Calculated properties

Task: estimate the r2SCAN meta-GGA result for the VTiMgO4(001) surface (P4122, no. 91) (remark: on (001), N next to Mg and V, H to Mg).
Answer: r²SCAN co-adsorption energy of adjacent NH3 fragments -1.49 eV

Q: What does r2SCAN meta-GGA give for KNaPtCuSn2 (P21/c)?
A: The ρ is 6.73 g/cm^3, the E_coh per atom is 3.25 eV atom⁻¹ and the density of states at the Fermi level is 0.342 per eV per atom.

Task: estimate the r2SCAN meta-GGA result for the Ge3Se5(001) surface (Pmmn, no. 59).
Answer: surface energy per unit area 0.06 J/m^2

Task: estimate the G0W0 from r²SCAN result for Si2Se3S (I212121).
Answer: calculated G0W0 band gap 2.87 eV

Q: What does r2SCAN meta-GGA give for the (10-13) surface of BaPdAs (P63/mmc)?
A: The E_vac − EF is 3.01 eV.

Task: estimate the r2SCAN meta-GGA result for Ca10As2S7 (Cmc21, no. 36).
Answer: magnetic moment per atom 0.00 Bohr magnetons per atom

Task: estimate the r²SCAN+rVV10 result for RbCsSiTe3 (C2/m, no. 12).
Answer: ⟨γ⟩_Wulff 0.19 J/m^2, fraction of the Wulff shape covered by the predominant {hkl} family 47 %, equilibrium morphology flatness 1.21, crystal elongation from the Wulff construction 1.2, equilibrium crystal shape (ECS) sphericity Ψ 0.89 and ΔEf (5 nm particle) -0.745 eV atom⁻¹

Task: estimate the r2SCAN meta-GGA result for the (211) surface of HoGa3 (Pm-3m).
Answer: E_vac − EF 3.87 eV

Q: What does r2SCAN meta-GGA give for the AlZn3CuPt9Ni2(101) surface (P4/mmm, no. 123) (remark: on the NiPt5ZnAl side of (101), with the saddle 0.17 eV below the gas)?
A: The dissociative adsorption barrier of gas-phase H2O (r2SCAN) is 0.00 eV.

Task: estimate the r²SCAN+rVV10 result for KSiB5 (P4mm, no. 99).
Answer: magnetic moment per atom 0.00 Bohr magnetons per atom

Q: What does r2SCAN meta-GGA give for MoZr2CN (Pmma, no. 51)?
A: The magnetic moment per atom is 0.00 Bohr magnetons per atom.

Q: What does r²SCAN+rVV10 give for V2Ti2O9 (C2/m, no. 12)?
A: The calculated electronic band gap is 2.11 eV.

Q: What does HSE06 hybrid DFT give for In2BeBa2Se6 (Cc, no. 9)?
A: The calculated electronic band gap is 1.98 eV.

Q: What does r2SCAN meta-GGA give for Ir3Ni (I4/mmm, no. 139)?
A: The compression modulus is 330 GPa.

Q: What does r²SCAN+rVV10 give for the (10-1) surface of Cs2CaSnI6 (P21/c) (remark: perhaps lowered by a distortion)?
A: The surface energy per unit area is 0.26 J/m^2.

Q: What does r²SCAN+rVV10 give for TlSm5Si2 (I4/mcm, no. 140) (remark: 4f moments left out; the magnetic order is undecided)?
A: The magnetic moment per atom is 0.05 Bohr magnetons per atom.